First-principles data

hexagonal TiCrB4 (P6/mmm), hafnium dopant on a titanium site, on 1 of 4 sublattice sites
functional: WC
density of electronic states g(E) within roughly 0.4 eV on either side of the Fermi level: 0.480 states/eV per atom
DOS spin polarization near EF: 47.50 %
M_tot per cell: 5.905 μB
highest spin moment of any atom: 1.445 μB

Si3C (P-4m2), P substituting for Si (next to 2 C), 4.17% P
functional: DFT (PBE)
density of electronic states g(E) within roughly 0.4 eV on either side of the Fermi level: 0.116 states/eV per atom

orthorhombic Nb4Zn3Al6Si3 (Pmm2)
functional: PW91
density of electronic states g(E) within roughly 0.4 eV on either side of the Fermi level: 0.270 states/eV per atom

trigonal NbW2MoS8 (P3m1), neutral missing sulfur atom (site 7 of 8), 36-atom supercell
functional: DFT (r2SCAN)
density of electronic states g(E) within roughly 0.4 eV on either side of the Fermi level: 0.231 states/eV per atom

monoclinic TiW2NiGe8 (Pm)
functional: DFT (PBE)
density of electronic states g(E) within roughly 0.4 eV on either side of the Fermi level: 0.349 states/eV per atom

CoPtNi6Si8 (Pm)
functional: DFT (r2SCAN)
density of electronic states g(E) within roughly 0.4 eV on either side of the Fermi level: 0.265 states/eV per atom
PtNi3Si4–CoNi3Si4 mixing energy (Pm endmembers as reference): -4.652 meV atom⁻¹

hexagonal WSiC2 (P63mc)
functional: LAK
density of electronic states g(E) within roughly 0.4 eV on either side of the Fermi level: 0.355 states/eV per atom

cubic NaAu2 (Fd-3m)
functional: DFT (r2SCAN)
density of electronic states g(E) within roughly 0.4 eV on either side of the Fermi level: 0.242 states/eV per atom

tetragonal Li2MnNiO4 (I-4m2)
functional: DFT (PBE)
density of electronic states g(E) within roughly 0.4 eV on either side of the Fermi level: 0.249 states/eV per atom
DOS spin polarization near EF: 26.16 %
highest spin moment of any atom: 3.270 μB

tetragonal Co3Pt2Ni2 (I4/mmm), silver dopant on a platinum site, dopant: Ag, 10%
functional: DFT (PBE)
density of electronic states g(E) within roughly 0.4 eV on either side of the Fermi level: 1.289 states/eV per atom
DOS spin polarization near EF: -60.32 %
M_tot per cell: 35.26 μB
highest spin moment of any atom: 1.801 μB

monoclinic TiGeSi (C2/c), neutral germanium antisite on the titanium site, 36-atom supercell
functional: RPBE
density of electronic states g(E) within roughly 0.4 eV on either side of the Fermi level: 0.424 states/eV per atom

tetragonal Sn2CGe (P-4m2)
functional: PBE+D3
density of electronic states g(E) within roughly 0.4 eV on either side of the Fermi level: 0.186 states/eV per atom

tetragonal TiMoCoAl5 (P4/mmm)
functional: DFT (PBEsol)
density of electronic states g(E) within roughly 0.4 eV on either side of the Fermi level: 0.745 states/eV per atom

NbW3S3Se5 (Pm)
functional: GFN1-xTB (tight binding)
density of electronic states g(E) within roughly 0.4 eV on either side of the Fermi level: 0.297 states/eV per atom

tetragonal MnGaGe (P4/nmm)
functional: DFT (LDA)
density of electronic states g(E) within roughly 0.4 eV on either side of the Fermi level: 0.634 states/eV per atom
DOS spin polarization near EF: -36.97 %
highest spin moment of any atom: 1.759 μB
experimental value: ordered moment = 1.66 μB (Cu2Sb type, for Mn, M(I) site)

Mo3ReS7Te (P3m1), neutral S vacancy (site 6 of 7), 36-atom cell
functional: DFT (r2SCAN)
density of electronic states g(E) within roughly 0.4 eV on either side of the Fermi level: 0.243 states/eV per atom

trigonal GaAl2 (P-3m1), boron dopant on a gallium site, on 1 of 9 sublattice sites
functional: rev-vdW-DF2
remark: doubtful
density of electronic states g(E) within roughly 0.4 eV on either side of the Fermi level: 0.338 states/eV per atom

monoclinic ScGeSbTeSe3 (Pm)
functional: DFT (PBE)
remark: doubtful
density of electronic states g(E) within roughly 0.4 eV on either side of the Fermi level: 0.105 states/eV per atom

monoclinic Ni3PtSi4 (Pm), silver dopant on a nickel site (site 2 of 3), on 1 of 12 sublattice sites
functional: DFT (r2SCAN)
density of electronic states g(E) within roughly 0.4 eV on either side of the Fermi level: 0.288 states/eV per atom

SnGe5 (P3m1), neutral Sn vacancy, 24-atom cell
functional: DFT (PBE)
density of electronic states g(E) within roughly 0.4 eV on either side of the Fermi level: 0.260 states/eV per atom

orthorhombic CoCuAl2 (Cmmm)
functional: DFT (r2SCAN)
remark: doubtful
density of electronic states g(E) within roughly 0.4 eV on either side of the Fermi level: 0.590 states/eV per atom

rhombohedral Au3Ag (R-3m), neutral missing gold atom (site 4 of 4), 32-atom supercell
functional: DFT (PBEsol)
remark: doubtful
density of electronic states g(E) within roughly 0.4 eV on either side of the Fermi level: 0.344 states/eV per atom

tetragonal WGeSi (I4mm), tin dopant on a germanium site, on 1 of 9 sublattice sites
functional: vdW-DF-cx
density of electronic states g(E) within roughly 0.4 eV on either side of the Fermi level: 0.194 states/eV per atom

rhombohedral Ga13C2 (R-3m)
functional: PBE+D3
remark: doubtful
density of electronic states g(E) within roughly 0.4 eV on either side of the Fermi level: 0.245 states/eV per atom

monoclinic Hf4AgZnAl6 (C2/m)
functional: PW91
density of electronic states g(E) within roughly 0.4 eV on either side of the Fermi level: 0.562 states/eV per atom

orthorhombic titanium monosilicide (Cmmm), hafnium dopant on a titanium site, on 1 of 16 sublattice sites
functional: DFT (PBEsol)
density of electronic states g(E) within roughly 0.4 eV on either side of the Fermi level: 0.590 states/eV per atom

MoVS2Se2 (P3m1), neutral S vacancy (next to 3 Mo), 24-atom cell
functional: DFT (LDA)
density of electronic states g(E) within roughly 0.4 eV on either side of the Fermi level: 0.503 states/eV per atom
DOS spin polarization near EF: -0.42 %
M_tot per cell: 0.128 μB
highest spin moment of any atom: 0.033 μB

rhombohedral Hf2Ti3CN4 (R-3m), tungsten dopant on a titanium site (site 2 of 2), on 1 of 12 sublattice sites
functional: DFT (PBEsol)
density of electronic states g(E) within roughly 0.4 eV on either side of the Fermi level: 0.363 states/eV per atom

columbium
functional: WC
remark: doubtful
density of electronic states g(E) within roughly 0.4 eV on either side of the Fermi level: 1.409 states/eV per atom

hexagonal IrAl3 (P63/mmc)
functional: LAK
density of electronic states g(E) within roughly 0.4 eV on either side of the Fermi level: 0.188 states/eV per atom

rhombohedral ordered In0.5Ga0.5Te (R-3m), magnesium dopant on an indium site, on 1 of 7 sublattice sites
functional: DFT (PBEsol)
density of electronic states g(E) within roughly 0.4 eV on either side of the Fermi level: 0.397 states/eV per atom

orthorhombic V3GeN (Cmcm)
functional: DFT (LDA)
density of electronic states g(E) within roughly 0.4 eV on either side of the Fermi level: 0.812 states/eV per atom